First-principles data

Calculations on Pd6PtBi2 in C2/m with DFT (r2SCAN) (remark: metallic, and in good metals electrons carry most of the heat) yield a bulk over shear modulus of 5.72, a longitudinal sound speed of 3.67 km/s, a transverse sound speed of 1.38 km/s, a mean sound speed of 1.57 km/s, a Debye temperature of 181 K and a minimum lattice thermal conductivity of 0.54 W/(m K). With DFT (r2SCAN), we obtain for the 193Ir Mössbauer resonance in Hf3Ir3GaGe2 in P-62m, no. 189 an isomer shift against Ir metal (Ir) of -0.07 mm/s. Calculations on AgIrCl2F4 in C2/m, no. 12 with DFT (r2SCAN) yield a nearest neighbours (Ir–F) of 1.91 Å, a nearest neighbours (Ir–Cl) of 2.29 Å and a nearest neighbours (Ag–F) of 2.50 Å. With DFT (r2SCAN), we obtain for Zr6RuO in P-1, no. 2 an elastic constant (C11) of 233 GPa, an elastic constant (C12) of 72.1 GPa, an elastic constant (C13) of 80.0 GPa, an elastic constant (C22) of 238 GPa, an elastic constant (C23) of 84.2 GPa and an elastic constant (C33) of 223 GPa. Calculations on CsCoRuP2 in I-4m2 with DFT (r2SCAN) yield a volume of 21 Å³ per atom. With DFT (r2SCAN), we obtain for Ca2MgRhO6 in P2_1/c, no. 14 a net moment of 0.0 μB per atom. Calculations on MgIn2Sn in P4mm, no. 99 with DFT (r2SCAN) yield a permittivity at 633 nm (ε1) of -40 and a permittivity at 633 nm (ε2) of 22. With DFT (r2SCAN), we obtain for NiPt4Au in P4/mmm, no. 123 an energy of formation of 0.0 eV per atom. Calculations on Sr4Zn3Si5 in P-6m2 with DFT (r2SCAN) yield a unscreened plasma energy of free electrons of 3.50 eV, a least unscreened plasma energy over polarisations of 0.43 eV, a lowest plasmon of 12.24 eV, a sunlight absorbed by an opaque piece of 55 %, a daylight through a 10 nm film of 36 % and a width of hyperbolic range of 0.55 eV. Calculations on dipotassium sodium citrate (C6H5K2NaO7) in P-1, no. 2 with r²SCAN+rVV10 yield an elastic constant (C24) of 8.1 GPa, an elastic constant (C25) of 0.2 GPa, an elastic constant (C26) of 8.6 GPa, an elastic constant (C34) of 3.0 GPa, an elastic constant (C35) of 2.0 GPa and an elastic constant (C36) of 2.1 GPa. Calculations on UHSeI in R3m with r²SCAN+rVV10 yield an electron mass (in the ab plane) of 1.6 m_e. Calculations on SrMoSbO6 in P-31c, no. 163 with r²SCAN+U yield an electrons per atom (filled shells, O 2p) of 5.0 and a band centre from the valence band top (filled shells, O 2p) of -3.55 eV. With DFT (r2SCAN), we obtain for Ba2RhPd3As4 in P-4m2, no. 115 a volume of 21 Å³ per atom. Calculations on PdIn3 in Cmcm with DFT (r2SCAN) yield an elastic constant (C44) of 27.8 GPa, an elastic constant (C55) of 55.8 GPa and an elastic constant (C66) of 17.4 GPa. With DFT (r2SCAN), we obtain for Rh3ZnGa2 in P4/mmm, no. 123 a mean interband ε2 from 800 to 2500 nm of 17. Calculations on Cu6AuSi2 in C2/m, no. 12 with DFT (r2SCAN) yield an energy of formation of 0.0 eV per atom. With r²SCAN+rVV10, we obtain for Na2AcScTe4 in P2/m an energy of formation of -1.5 eV per atom. With r²SCAN+rVV10, we obtain for MgGaBi in Pnma a colour CIELAB (L*) of 84, a colour CIELAB (a*) of 1, a colour CIELAB (b*) of 4 and a colour CIELAB (C*) of 4. Calculations on V2AuGa in P4/mmm, no. 123 with DFT (r2SCAN) yield a net moment of 0.0 μB per atom. Calculations on KV2AsO8 in C2/m, no. 12 with DFT (r2SCAN) yield a hole mass (along b) of 1.6 m_e, a hole mass (at 18° from [10−1]) of 3.1 m_e and a hole mass (at 12° from [101]) of 28 m_e. With DFT (r2SCAN), we obtain for La4Ir3Ga in Pmm2, no. 25 a mean Bader charge (La) of 1.37 e, a mean Bader charge (Ir) of -1.61 e and a mean Bader charge (Ga) of -0.64 e. With DFT (r2SCAN), we obtain for VCoNiZn in P4mm, no. 99 an energy of formation of -0.1 eV per atom. Calculations on Li2RhCl6 in P2_1/c, no. 14 with DFT (r2SCAN) yield a net moment of 0.0 μB per atom. Calculations on MnPd6Ga2 in C2/m, no. 12 with DFT (r2SCAN) yield a quadrupole coupling size (Ga) of 6.66 MHz and a highest NQR line (Ga) of 3.36 MHz. With DFT (r2SCAN), we obtain for Sc3Ir7Si4 in C2/m, no. 12 a mean Bader charge (Sc) of 1.69 e, a mean Bader charge (Ir) of -1.38 e and a mean Bader charge (Si) of 1.15 e. With r²SCAN+rVV10 shifted to the HSE06 gap, we obtain for RbNdSnBr6 in P312 a refractive index at 589 nm (across c) of 2.00 and a refractive index at 589 nm (along c) of 1.93. Calculations on Rh3InSnSe2 in R-3m, no. 166 with DFT (r2SCAN) yield a shear modulus of 54.5 GPa, a Young's modulus of 140 GPa, a Poisson ratio of 0.29, a density of 8.86 g/cm³, a hydrostatic bulk modulus of 110 GPa and a universal anisotropy index of 0.25. Calculations on Ti2PtP2 in P6_3/mmc, no. 194 with DFT (r2SCAN) yield an interband ε2 (0.5 eV) of 50, an interband ε2 (0.75 eV) of 46, an interband ε2 (1 eV) of 36, an interband ε2 (1.25 eV) of 29, an interband ε2 (1.5 eV) of 27 and an interband ε2 (2 eV) of 18. Calculations on Y2Pd in I4/mmm with DFT (r2SCAN) yield an energy of formation of -0.6 eV per atom. Calculations on Fr2(O2)F6 in P1, no. 1 with hybrid DFT (HSE06) yield a theoretical band gap of 2.9 eV. Calculations on Sr2NiRh in R3m with r²SCAN+rVV10 yield a shear modulus of 11.4 GPa, a Young's modulus of 30.2 GPa, a Poisson ratio of 0.32, a density of 4.65 g/cm³, a hydrostatic bulk modulus of 25.0 GPa and a universal anisotropy index of 6.5. Calculations on SrNiGe3 in I4mm, no. 107 with DFT (r2SCAN) yield a volume of 19 Å³ per atom.